DFT results

Formula	Symmetry	Case	Theory	Remark	Result
4H-SiC	P63mc	Al on Si's site next to Al on Si's site, 4H polytype, charge -1, spin 1/2, on the hexagonal site of Si and the hexagonal site of Si, about Cs symmetry, nucleus: Si with 4 C at 1.87 to 1.90 Å, 4.77 Å from the atom with the most spin, mean of 2 alike	PBEsol on HSE06 geometries	-	integrated spin magnetization in the atom's Voronoi volume 0.010 electrons
silicon	-	defect pair of a Ge substitutional and an interstitial Cu atom (Ge_Si–Cuᵢ), charge 0, spin 1/2, about C2v symmetry, nucleus: Si with 3 Si at 2.35 to 2.38 Å, 1 Ge at 2.44 Å and 1 Cu at 2.45 Å, 2.45 Å from the atom with the most spin, mean of 2 alike	r2SCAN on HSE06 geometries	probably depends on the cell's size	integrated spin magnetization in the atom's Voronoi volume 0.016 electrons
HZO	Pc	defect pair of a Sr dopant on a Hf site and an interstitial H atom (Sr_Hf–Hᵢ), polar orthorhombic phase, Hf and Zr in alternate (001) planes, charge 0, spin 1/2, about C1 symmetry, nucleus: Hf with 7 O at 2.03 to 2.25 Å, 2.09 Å from the atom with the most spin	r2SCAN on HSE06 geometries	this charge is never the stable one	integrated spin magnetization in the atom's Voronoi volume -0.012 electrons
zinc-blende InP	F-43m	S on P's site next to a vacancy of P, charge +1, spin 1/2, about C1 symmetry, nucleus: P with 4 In at 2.54 to 2.56 Å, 2.56 Å from the atom with the most spin	HSE06	this charge is never the stable one	integrated spin magnetization in the atom's Voronoi volume 0.077 electrons; s-orbital spin population in the atom's PAW sphere 0.007 electrons; p-projected spin magnetization within the atom's PAW sphere 0.036 electrons; d-projected spin magnetization within the atom's PAW sphere 0.001 electrons
germanium	-	defect pair of a vacancy and an interstitial H atom (V_Ge–Hᵢ), at the measured lattice, charge 0, spin 1/2, about Cs symmetry, nucleus: Ge with 4 Ge at 2.45 to 2.48 Å, 2.48 Å from the atom with the most spin, mean of 2 alike	DD-PBE0 on HSE06 geometries	probably depends on the cell's size; sensitive to the k-mesh	integrated spin magnetization in the atom's Voronoi volume 0.041 electrons
zinc-blende GaAs	F-43m	Te on As's site next to a vacancy of Ga, charge -1, spin 1/2, about Cs symmetry, nucleus: Ga with 4 As at 2.45 to 2.47 Å, 2.45 Å from the atom with the most spin	HSE06	sensitive to the k-mesh	integrated spin magnetization in the atom's Voronoi volume 0.011 electrons; s-orbital spin population in the atom's PAW sphere -0.003 electrons; d-projected spin magnetization within the atom's PAW sphere 0.008 electrons
hexagonal lanthanum oxide	P3̄m1	defect pair of a Ge dopant on a La site and a native O interstitial (Ge_La–Oᵢ), charge +2, spin 1/2, about C1 symmetry, nucleus: La with 8 O at 2.31 to 3.20 Å, 2.58 Å from the atom with the most spin	PBEsol on HSE06 geometries	-	integrated spin magnetization in the atom's Voronoi volume -0.002 electrons
monoclinic zirconia	P2₁/c	defect pair of a La dopant on a Zr site and an interstitial H atom (La_Zr–Hᵢ), charge -1, spin 1/2, about C1 symmetry, nucleus: Zr with 7 O at 2.14 to 2.23 Å and 1 H at 2.37 Å, with the most spin	PBEsol on HSE06 geometries	this charge is never the stable one	integrated spin magnetization in the atom's Voronoi volume 0.290 electrons
HfO2	Pca21	Si on Hf's site next to Ti on Hf's site, charge +1, spin 1/2, about C1 symmetry, nucleus: Si with 6 O at 1.77 to 1.86 Å, part of the defect, 1.83 Å from the atom with the most spin	HSE06	a lower, rearranged state exists; the electron may be partly the host's own	integrated spin magnetization in the atom's Voronoi volume -0.013 electrons; s-orbital spin population in the atom's PAW sphere -0.003 electrons; p-projected spin magnetization within the atom's PAW sphere -0.007 electrons; d-projected spin magnetization within the atom's PAW sphere -0.003 electrons
zinc blende SiGe	-	S dopant on a Si site (S_Si), an ordered alloy, charge +1, spin 1/2, about Td symmetry, nucleus: Ge with 3 Si at 2.39 Å and 1 S at 2.51 Å, with the most spin, mean of 4 alike	DD-PBE0 on HSE06 geometries	-	integrated spin magnetization in the atom's Voronoi volume 0.112 electrons
gallium phosphide	-	Cu dopant on a Ga site (Cu_Ga), charge -1, spin 1/2, about C1 symmetry, nucleus: P with 4 Ga at 2.36 to 2.38 Å, 5.89 Å from the atom with the most spin, mean of 2 alike	r2SCAN on HSE06 geometries	-	integrated spin magnetization in the atom's Voronoi volume 0.027 electrons
hafnon (hafnium silicate)	-	defect pair of a F dopant on an O site and a Si-on-Hf antisite (F_O–Si_Hf), charge +2, spin 1/2, about C1 symmetry, nucleus: F with 1 Si at 1.64 Å and 1 Hf at 2.47 Å, part of the defect, 2.82 Å from the atom with the most spin	r2SCAN on HSE06 geometries	-	integrated spin magnetization in the atom's Voronoi volume -0.001 electrons
beta-silicon nitride	-	Ir dopant on a Si site (Ir_Si), charge -1, spin 1, about Cs symmetry, nucleus: Si with 4 N at 1.67 to 1.79 Å, 2.8 Å from the atom with the most spin	r2SCAN on HSE06 geometries	the ground state is unsure	integrated spin magnetization in the atom's Voronoi volume 0.004 electrons
sinoite (disilicon dinitride oxide)	-	defect pair of a C dopant on a N site and an O-on-N antisite (C_N–O_N), charge +1, spin 1/2, about C1 symmetry, nucleus: Si with 2 O at 1.59 to 1.78 Å, 1 N at 1.69 Å and 1 C at 1.79 Å, 1.79 Å from the atom with the most spin	r2SCAN on HSE06 geometries	-	integrated spin magnetization in the atom's Voronoi volume 0.014 electrons
anatase titanium dioxide	-	vanadium dopant on a Ti site, charge 0, spin 1/2, about Cs symmetry, nucleus: Ti with 6 O at 1.90 to 1.99 Å, 3.77 Å from the atom with the most spin, mean of 2 alike	PBEsol on HSE06 geometries	-	integrated spin magnetization in the atom's Voronoi volume 0.019 electrons
zirconium silicate	I4₁/amd	defect pair of a F dopant on an O site and an Y dopant on a Zr site (F_O–Y_Zr), charge +1, spin 1/2, about C1 symmetry, nucleus: Si with 4 O at 1.62 to 1.66 Å, 3.03 Å from the atom with the most spin	PBEsol on HSE06 geometries	-	integrated spin magnetization in the atom's Voronoi volume -0.003 electrons